| compound | space group | method | result |
|---|---|---|---|
| SnIn4 | #156 | r2SCAN+rVV10 | width of the hyperbolic range of photon energy 0.00 eV; chroma C* 0.00; lightness L* 96; redness a* 0.00; yellowness b* 0.00; least plasma energy over polarisations 8.79 eV |
| HgSrC4 | #191 | r2SCAN+rVV10 | width of the hyperbolic range of photon energy 0.00 eV; chroma C* 9; lightness L* 70; redness a* -7; yellowness b* -6; least plasma energy over polarisations 1.73 eV |
| half-Heusler PdTiSb | - | r2SCAN meta-GGA | width of the hyperbolic range of photon energy 0.12 eV; chroma C* 3; lightness L* 73; redness a* 0.00; yellowness b* -3; least plasma energy over polarisations 1.13 eV |
| InSr2 | #62 | r2SCAN meta-GGA | width of the hyperbolic range of photon energy 0.00 eV; chroma C* 9; lightness L* 80; redness a* -6; yellowness b* 7; least plasma energy over polarisations 1.27 eV |
| Ga5PdSr3 | #189 | r2SCAN meta-GGA | width of the hyperbolic range of photon energy 0.18 eV; chroma C* 20; lightness L* 80; redness a* -1; yellowness b* 20; least plasma energy over polarisations 3.14 eV |
| CuSr | #194 | r2SCAN meta-GGA | width of the hyperbolic range of photon energy 0.00 eV; chroma C* 19; lightness L* 84; redness a* 0.00; yellowness b* 19; least plasma energy over polarisations 3.90 eV |
| Hf2S3 | #12 | r2SCAN meta-GGA | width of the hyperbolic range of photon energy 0.17 eV; chroma C* 30; lightness L* 66; redness a* 12; yellowness b* 27; least plasma energy over polarisations 3.39 eV |
| ZnHg2Li2 | #83 | r2SCAN meta-GGA | width of the hyperbolic range of photon energy 0.00 eV; chroma C* 1; lightness L* 92; redness a* -1; yellowness b* 0.00; least plasma energy over polarisations 7.00 eV |
| SnPtSc | #62 | r2SCAN meta-GGA | width of the hyperbolic range of photon energy 0.00 eV; chroma C* 2; lightness L* 72; redness a* -1; yellowness b* -2; least plasma energy over polarisations 3.20 eV |
| AlMoB3 | #63 | r2SCAN meta-GGA | width of the hyperbolic range of photon energy 0.00 eV; chroma C* 8; lightness L* 80; redness a* 0.00; yellowness b* 8; least plasma energy over polarisations 2.98 eV |
| PtMgGe | #62 | r2SCAN meta-GGA | width of the hyperbolic range of photon energy 0.00 eV; chroma C* 5; lightness L* 77; redness a* 5; yellowness b* 1; least plasma energy over polarisations 4.55 eV |
| Ba2TaNbO6 | Fm-3m | r2SCAN meta-GGA | width of the hyperbolic range of photon energy 0.00 eV; least plasma energy over polarisations 4.03 eV |